First-principles data

| crystal | space group | case | theory | refractive index | optical birefringence | experiment |
|---|---|---|---|---|---|---|
| perovskite KZnF<sub>3</sub> | Pm-3m | at the r²SCAN equilibrium geometry | r2SCAN with independent particles and G0W0's gap, at 589 nm | 1.44 | 0.000 | refractive index 1.53 (at 589 nm) |